Relaxed structures from a DFT study of Se on Si's site at the 90° Shockley partial in Si (Fd-3m)

They can include metastable forms and reference structures, such as a clean host or a free molecule. Learned potentials proposed many of the starting structures, and made any amorphous part.

The defect in the dipole's cell (SeSi575, charge +2), relaxed in r2SCAN:
576
Lattice="18.8602 -18.9094 0.0129 21.0645 18.9094 -0.0214 0 0 15.3992" pbc="T T T"
Si 19.644 -16.15 0.014
Si 21.832 -15.348 0.017
Si 15.074 -12.995 0.011
Si 21.74 -12.991 0.013
Si 17.296 -12.203 0.014
Si 23.925 -12.162 0.012
Si 10.55 -9.864 0.014
Si 17.262 -9.838 0.012
Si 23.899 -9.82 0.011
Si 19.488 -9.056 0.012
Si 19.513 -6.697 0.014
Si 26.126 -6.701 0.009
Si 8.262 -5.883 0.008
Si 15.07 -5.897 0.006
Si 21.741 -5.91 0.014
Si 28.337 -5.935 0.019
Si 21.829 -3.554 0.016
Si 15.165 -3.531 0.006
Si 3.684 -2.757 0.016
Si 17.438 -2.757 0.008
Si 24.062 -2.77 0.026
Si 17.731 -0.408 0.017
Si 1.085 0.397 0.023
Si 19.967 0.402 0.002
Si 26.582 0.394 0.028
Si 20.252 2.75 0.01
Si 34.022 2.708 0.008
Si 7.341 2.791 0.001
Si 13.743 2.895 0.018
Si 29.34 3.431 0.046
Si 15.953 3.605 0.01
Si 22.499 3.551 0.012
Si 36.233 3.55 -0.001
Si 29.362 5.832 0.019
Si 16.017 5.939 0.011
Si 22.615 5.908 0.006
Si 31.613 6.643 -0.004
Si 18.226 6.711 0.005
Si 24.859 6.681 0.009
Si 24.895 9.048 0.003
Si 11.647 9.062 -0.008
Si 18.251 9.056 0.004
Si 13.854 9.817 0.026
Si 20.458 9.849 -0.002
Si 27.131 9.829 0.012
Si 20.427 12.204 -0.007
Si 27.106 12.205 -0.001
Si 16.029 12.937 -0.014
Si 22.635 12.994 -0.008
Si 22.541 15.352 -0.012
Si 18.114 16.134 -0.017
Si 28.405 -3.579 0.065
Si 3.351 -0.399 0.077
Si 7.631 0.428 0.07
Si 13.838 12.148 0.06
Si 30.619 -2.864 0.151
Si 13.349 0.614 0.266
Si 31.142 -0.626 0.658
Si 11.135 0.617 1.256
Si 33.349 -0.607 1.653
Si 11.72 -3.424 1.806
Si 10.579 2.868 1.761
Si 16.329 -16.146 1.936
Si 18.53 -15.345 1.94
Si 18.425 -12.989 1.936
Si 25.025 -12.959 1.923
Si 13.902 -12.254 1.935
Si 20.633 -12.2 1.936
Si 13.894 -9.862 1.928
Si 20.597 -9.844 1.934
Si 27.188 -9.82 1.909
Si 16.135 -9.063 1.939
Si 29.404 -9.094 1.924
Si 9.434 -9.04 1.941
Si 22.805 -9.047 1.937
Si 29.404 -6.771 1.934
Si 16.165 -6.688 1.942
Si 22.829 -6.697 1.938
Si 9.437 -6.636 1.928
Si 18.411 -5.91 1.941
Si 25.045 -5.919 1.933
Si 11.689 -5.823 1.869
Si 25.13 -3.568 1.944
Si 4.837 -3.535 1.945
Si 18.509 -3.547 1.945
Si 33.757 -2.897 1.922
Si 20.758 -2.755 1.942
Si 14.057 -2.7 1.911
Si 21.015 -0.403 1.93
Si 27.618 -0.448 1.923
Si 23.273 0.407 1.914
Si 37.709 0.403 1.901
Si 23.604 2.749 1.928
Si 4.078 2.76 1.931
Si 16.964 2.755 1.94
Si 32.742 3.39 1.925
Si 19.189 3.548 1.939
Si 25.898 3.491 1.934
Si 6.228 3.608 1.904
Si 12.712 3.73 1.924
Si 32.725 5.805 1.918
Si 19.297 5.903 1.931
Si 25.99 5.873 1.921
Si 12.736 6.038 1.932
Si 14.952 6.735 1.937
Si 21.52 6.7 1.931
Si 8.343 6.767 1.863
Si 28.27 9.031 1.935
Si 14.959 9.062 1.947
Si 21.558 9.059 1.926
Si 17.157 9.845 1.929
Si 23.783 9.846 1.926
Si 17.124 12.188 1.925
Si 23.76 12.211 1.921
Si 19.315 12.987 1.919
Si 25.983 13.008 1.924
Si 19.218 15.338 1.91
Si 21.403 16.142 1.911
Si 21.082 18.5 1.916
Si 31.6 -6.019 2.018
Si 27.343 -2.798 1.978
Si 7.06 -2.706 1.954
Si 14.528 -0.372 2.013
Si 4.481 0.414 1.997
Si 16.745 0.402 1.967
Si 30.393 2.651 2.03
Si 28.252 6.63 1.959
Si 31.588 -3.696 2.088
Si 6.794 -0.339 2.105
Si 29.813 0.345 2.309
Si 11.235 -0.341 3.464
Si 34.266 0.342 3.666
Si 9.469 3.684 3.695
Si 26.089 -9.075 3.842
Si 12.779 -9.03 3.845
Si 12.793 -6.631 3.824
Si 10.66 -2.648 3.754
Si 24.29 -0.411 3.841
Si 36.575 -0.418 3.774
Si 1.103 0.404 3.838
Si 26.502 0.379 3.806
Si 33.994 2.706 3.822
Si 13.684 2.784 3.831
Si 36.218 3.534 3.83
Si 9.451 6.008 3.765
Si 24.875 6.681 3.847
Si 18.241 9.037 3.85
Si 24.914 9.059 3.844
Si 20.419 12.193 3.845
Si 27.15 12.253 3.844
Si 22.626 12.983 3.844
Si 22.524 15.34 3.837
Si 18.116 16.145 3.832
Si 19.65 -16.147 3.865
Si 21.836 -15.343 3.868
Si 15.069 -13.009 3.855
Si 21.735 -12.993 3.861
Si 17.292 -12.214 3.859
Si 23.927 -12.197 3.858
Si 10.55 -9.868 3.861
Si 23.89 -9.854 3.858
Si 17.263 -9.849 3.858
Si 19.489 -9.063 3.859
Si 19.518 -6.703 3.86
Si 26.093 -6.748 3.856
Si 28.307 -6.046 3.856
Si 15.055 -5.87 3.865
Si 21.742 -5.909 3.861
Si 8.325 -5.803 3.862
Si 28.338 -3.741 3.875
Si 21.841 -3.554 3.86
Si 34.826 -3.613 3.874
Si 15.125 -3.493 3.872
Si 8.312 -3.388 3.852
Si 3.659 -2.767 3.861
Si 24.066 -2.763 3.86
Si 17.417 -2.744 3.873
Si 3.336 -0.407 3.865
Si 17.715 -0.395 3.931
Si 13.431 0.427 3.905
Si 19.982 0.4 3.891
Si 26.992 2.701 3.883
Si 20.266 2.75 3.861
Si 7.296 2.893 3.856
Si 22.514 3.547 3.857
Si 15.901 3.552 3.861
Si 29.361 5.826 3.913
Si 15.995 5.903 3.861
Si 22.627 5.909 3.851
Si 31.613 6.637 3.851
Si 18.209 6.688 3.855
Si 11.642 6.775 3.852
Si 11.639 9.096 3.858
Si 13.859 9.812 3.876
Si 20.448 9.838 3.851
Si 27.153 9.86 3.852
Si 13.849 12.133 3.907
Si 16.025 12.954 3.858
Si 30.47 -2.874 4.016
Si 29.328 3.427 3.976
Si 7.705 0.603 4.122
Si 29.914 -0.625 4.516
Si 9.907 0.609 5.124
Si 27.709 -0.621 5.533
Si 10.445 2.853 5.629
Si 11.71 -3.434 5.739
Si 33.43 -0.432 5.697
Si 37.704 0.397 5.695
Si 8.357 6.746 5.715
Si 21.108 18.508 5.736
Si 16.305 -16.155 5.78
Si 18.513 -15.356 5.788
Si 18.416 -12.998 5.787
Si 25.024 -12.946 5.796
Si 13.947 -12.204 5.78
Si 20.625 -12.209 5.788
Si 20.587 -9.854 5.787
Si 13.918 -9.829 5.768
Si 27.195 -9.831 5.761
Si 22.795 -9.063 5.782
Si 29.4 -9.068 5.795
Si 9.433 -9.045 5.787
Si 16.153 -9.047 5.781
Si 16.18 -6.681 5.779
Si 22.815 -6.717 5.785
Si 29.401 -6.747 5.802
Si 9.436 -6.644 5.784
Si 31.606 -6.008 5.838
Si 18.425 -5.907 5.784
Si 25.025 -5.948 5.779
Si 11.683 -5.831 5.763
Si 4.821 -3.552 5.777
Si 25.088 -3.613 5.784
Si 18.529 -3.549 5.784
Si 27.295 -2.899 5.771
Si 20.778 -2.752 5.786
Si 33.713 -2.794 5.776
Si 7.03 -2.709 5.769
Si 14.017 -2.695 5.821
Si 21.064 -0.404 5.801
Si 4.318 0.407 5.817
Si 23.302 0.407 5.788
Si 16.952 2.749 5.789
Si 4.081 2.771 5.781
Si 23.6 2.755 5.785
Si 19.186 3.541 5.783
Si 25.872 3.529 5.785
Si 32.867 3.514 5.779
Si 6.237 3.629 5.8
Si 12.657 3.587 5.756
Si 12.702 5.933 5.764
Si 19.296 5.899 5.78
Si 25.977 5.895 5.781
Si 32.79 5.886 5.77
Si 14.916 6.692 5.784
Si 21.523 6.69 5.778
Si 28.231 6.668 5.806
Si 14.942 9.029 5.795
Si 21.558 9.049 5.774
Si 28.262 9.053 5.784
Si 17.147 9.814 5.774
Si 23.785 9.828 5.773
Si 17.128 12.155 5.767
Si 23.756 12.195 5.766
Si 19.312 12.986 5.767
Si 25.975 12.992 5.767
Si 19.223 15.343 5.759
Si 21.41 16.146 5.762
Si 31.591 -3.686 5.882
Si 6.527 -0.374 5.88
Si 16.588 0.408 5.855
Si 30.644 2.685 5.879
Si 14.265 -0.334 5.952
Si 31.249 0.379 6.138
Si 9.814 -0.372 7.309
Si 26.781 0.339 7.547
Si 10.409 -2.68 7.596
Si 34.53 0.375 7.586
Si 9.465 3.676 7.588
Si 9.442 5.999 7.643
Si 19.644 -16.15 7.714
Si 21.832 -15.349 7.717
Si 15.077 -12.993 7.71
Si 21.74 -12.992 7.712
Si 17.298 -12.201 7.714
Si 23.924 -12.163 7.712
Si 10.553 -9.86 7.713
Si 17.264 -9.836 7.712
Si 23.899 -9.822 7.709
Si 19.49 -9.053 7.712
Si 12.789 -9.05 7.695
Si 26.106 -9.043 7.687
Si 12.816 -6.665 7.674
Si 19.519 -6.693 7.714
Si 26.128 -6.704 7.701
Si 8.262 -5.883 7.708
Si 15.072 -5.895 7.706
Si 21.747 -5.904 7.711
Si 28.34 -5.939 7.723
Si 28.391 -3.596 7.722
Si 34.821 -3.638 7.672
Si 8.186 -3.509 7.697
Si 15.167 -3.529 7.707
Si 21.85 -3.545 7.714
Si 3.684 -2.758 7.716
Si 17.441 -2.756 7.709
Si 24.085 -2.753 7.703
Si 17.742 -0.408 7.721
Si 24.46 -0.414 7.652
Si 36.736 -0.412 7.653
Si 1.085 0.397 7.724
Si 19.984 0.399 7.706
Si 20.259 2.748 7.711
Si 27.034 2.697 7.668
Si 34.026 2.708 7.702
Si 7.34 2.791 7.701
Si 13.742 2.897 7.718
Si 29.339 3.443 7.732
Si 22.508 3.546 7.709
Si 15.951 3.606 7.709
Si 36.235 3.552 7.698
Si 29.368 5.838 7.715
Si 16.016 5.94 7.71
Si 22.619 5.903 7.707
Si 31.616 6.649 7.693
Si 11.645 6.742 7.686
Si 18.226 6.711 7.704
Si 24.865 6.671 7.711
Si 24.898 9.041 7.705
Si 11.644 9.066 7.694
Si 18.251 9.056 7.703
Si 13.854 9.814 7.721
Si 20.458 9.849 7.697
Si 27.131 9.828 7.712
Si 13.84 12.144 7.743
Si 20.427 12.204 7.692
Si 27.106 12.205 7.699
Si 16.029 12.937 7.683
Si 22.636 12.993 7.691
Si 22.542 15.352 7.688
Si 18.115 16.133 7.681
Si 30.601 -2.863 7.837
Si 3.351 -0.399 7.777
Si 7.629 0.428 7.769
Si 13.346 0.615 7.965
Si 31.163 -0.623 8.305
Si 11.133 0.617 8.955
Si 33.351 -0.609 9.34
Si 11.719 -3.424 9.505
Si 10.578 2.868 9.46
Si 16.33 -16.146 9.636
Si 18.53 -15.344 9.64
Si 18.426 -12.988 9.636
Si 25.025 -12.959 9.623
Si 13.905 -12.25 9.634
Si 20.634 -12.198 9.636
Si 13.897 -9.859 9.628
Si 20.599 -9.842 9.633
Si 27.187 -9.819 9.609
Si 16.137 -9.061 9.638
Si 29.403 -9.094 9.632
Si 9.434 -9.039 9.64
Si 22.808 -9.044 9.636
Si 29.403 -6.772 9.635
Si 16.167 -6.685 9.642
Si 22.834 -6.694 9.634
Si 9.437 -6.635 9.628
Si 18.415 -5.908 9.639
Si 25.051 -5.915 9.626
Si 11.689 -5.823 9.568
Si 25.139 -3.565 9.625
Si 4.837 -3.535 9.645
Si 18.516 -3.544 9.644
Si 33.766 -2.897 9.616
Si 20.768 -2.752 9.634
Si 27.357 -2.791 9.646
Si 14.056 -2.7 9.609
Si 21.053 -0.402 9.628
Si 27.642 -0.444 9.595
Si 23.333 0.396 9.574
Si 37.715 0.404 9.605
Si 23.618 2.744 9.624
Si 4.078 2.76 9.632
Si 16.964 2.756 9.639
Si 32.753 3.397 9.62
Si 19.189 3.549 9.635
Si 25.914 3.479 9.617
Si 6.228 3.608 9.604
Si 12.711 3.731 9.623
Si 32.729 5.81 9.615
Si 19.297 5.903 9.63
Si 25.995 5.864 9.629
Si 12.735 6.038 9.632
Si 14.951 6.736 9.635
Si 21.52 6.699 9.628
Si 8.343 6.767 9.564
Si 28.27 9.032 9.635
Si 14.959 9.062 9.644
Si 21.558 9.058 9.625
Si 17.157 9.845 9.627
Si 23.783 9.845 9.624
Si 17.125 12.187 9.622
Si 23.76 12.21 9.62
Si 19.316 12.987 9.618
Si 25.982 13.008 9.623
Si 19.219 15.337 9.608
Si 21.403 16.142 9.611
Si 21.086 18.501 9.62
Si 31.606 -6.043 9.708
Si 31.607 -3.727 9.737
Si 7.06 -2.706 9.654
Si 14.527 -0.372 9.71
Si 4.481 0.414 9.697
Si 16.744 0.403 9.663
Si 30.403 2.676 9.714
Si 28.255 6.631 9.655
Si 6.794 -0.339 9.805
Si 29.846 0.367 9.944
Si 11.233 -0.341 11.162
Si 34.257 0.339 11.359
Si 26.493 0.405 11.44
Si 9.469 3.683 11.396
Si 26.095 -9.065 11.542
Si 12.78 -9.03 11.544
Si 12.793 -6.63 11.523
Si 28.35 -3.703 11.55
Si 24.069 -2.768 11.541
Si 10.66 -2.648 11.453
Si 36.572 -0.419 11.473
Si 1.107 0.405 11.54
Si 33.993 2.705 11.521
Si 13.684 2.783 11.529
Si 22.515 3.547 11.545
Si 36.218 3.534 11.53
Si 22.627 5.909 11.548
Si 9.451 6.008 11.465
Si 31.616 6.639 11.55
Si 24.874 6.685 11.543
Si 18.241 9.038 11.549
Si 24.913 9.062 11.544
Si 20.448 9.838 11.55
Si 20.419 12.193 11.544
Si 27.15 12.253 11.544
Si 22.625 12.984 11.543
Si 22.524 15.34 11.536
Si 18.118 16.145 11.53
Si 19.652 -16.145 11.565
Si 21.837 -15.341 11.568
Si 15.068 -13.01 11.554
Si 21.738 -12.989 11.561
Si 17.293 -12.213 11.559
Si 23.931 -12.191 11.558
Si 10.551 -9.866 11.56
Si 17.264 -9.849 11.558
Si 23.894 -9.846 11.557
Si 19.49 -9.062 11.558
Si 19.519 -6.703 11.559
Si 26.1 -6.732 11.552
Si 28.317 -6.027 11.566
Si 15.055 -5.87 11.564
Si 21.745 -5.908 11.558
Si 8.325 -5.803 11.562
Si 21.838 -3.554 11.557
Si 34.829 -3.617 11.568
Si 15.125 -3.493 11.571
Si 8.312 -3.388 11.552
Si 3.659 -2.767 11.561
Si 17.418 -2.743 11.568
Si 3.338 -0.407 11.567
Si 17.715 -0.394 11.623
Si 24.286 -0.419 11.552
Si 13.429 0.427 11.602
Si 19.984 0.4 11.573
Si 27.004 2.721 11.599
Si 20.265 2.75 11.557
Si 7.296 2.893 11.556
Si 15.9 3.554 11.559
Si 29.362 5.834 11.611
Si 15.994 5.905 11.56
Si 18.208 6.688 11.553
Si 11.643 6.772 11.553
Si 11.641 9.092 11.559
Si 13.861 9.808 11.577
Si 27.153 9.861 11.552
Si 13.853 12.129 11.606
Si 16.028 12.951 11.556
Si 30.533 -2.933 11.697
Si 29.341 3.434 11.67
Si 7.705 0.603 11.821
Si 30.222 -0.652 12.049
Si 9.908 0.608 12.824
Se 27.697 -0.575 13.311
Si 10.446 2.852 13.328
Si 11.71 -3.434 13.438
Si 33.413 -0.444 13.387
Si 37.701 0.397 13.393
Si 8.358 6.746 13.415
Si 21.107 18.508 13.436
Si 16.306 -16.154 13.48
Si 18.514 -15.355 13.488
Si 18.417 -12.996 13.487
Si 25.024 -12.945 13.496
Si 13.945 -12.207 13.48
Si 20.627 -12.206 13.487
Si 13.916 -9.831 13.468
Si 20.591 -9.849 13.486
Si 27.196 -9.83 13.462
Si 22.802 -9.056 13.482
Si 29.401 -9.07 13.495
Si 9.433 -9.046 13.487
Si 16.152 -9.049 13.481
Si 16.178 -6.682 13.478
Si 22.818 -6.706 13.485
Si 29.405 -6.747 13.506
Si 9.436 -6.644 13.484
Si 31.614 -6.024 13.544
Si 18.423 -5.908 13.482
Si 25.039 -5.94 13.482
Si 11.683 -5.831 13.462
Si 4.822 -3.552 13.477
Si 18.524 -3.55 13.481
Si 25.064 -3.592 13.486
Si 27.305 -2.963 13.489
Si 20.774 -2.753 13.483
Si 33.721 -2.803 13.476
Si 7.03 -2.709 13.469
Si 14.017 -2.695 13.519
Si 21.041 -0.403 13.492
Si 4.321 0.408 13.518
Si 16.585 0.408 13.548
Si 23.272 0.419 13.475
Si 16.951 2.749 13.486
Si 4.082 2.772 13.48
Si 23.585 2.764 13.484
Si 19.185 3.541 13.479
Si 25.856 3.54 13.483
Si 32.868 3.51 13.48
Si 6.238 3.63 13.499
Si 12.658 3.584 13.456
Si 12.704 5.929 13.463
Si 19.294 5.9 13.478
Si 25.973 5.906 13.48
Si 32.787 5.884 13.471
Si 14.917 6.692 13.485
Si 21.521 6.691 13.474
Si 28.231 6.667 13.507
Si 14.942 9.031 13.499
Si 21.557 9.05 13.472
Si 28.261 9.054 13.484
Si 17.148 9.814 13.475
Si 23.783 9.833 13.47
Si 17.128 12.155 13.469
Si 23.755 12.198 13.465
Si 19.312 12.986 13.467
Si 25.975 12.993 13.467
Si 19.222 15.342 13.459
Si 21.409 16.146 13.461
Si 31.606 -3.706 13.604
Si 6.529 -0.374 13.581
Si 14.263 -0.334 13.648
Si 30.637 2.69 13.579
Si 31.221 0.384 13.879
Si 9.816 -0.373 15.009
Si 10.41 -2.681 15.296
Si 36.724 -0.413 15.346
Si 34.511 0.372 15.286
Si 9.466 3.676 15.287
Si 9.443 5.998 15.342
Si 12.787 -9.053 15.395
Si 26.107 -9.042 15.387
Si 12.814 -6.667 15.374
Si 34.82 -3.637 15.382
Si 8.187 -3.509 15.396
Si 24.337 -0.426 15.369
Si 27.017 2.723 15.364
Si 11.647 6.739 15.384
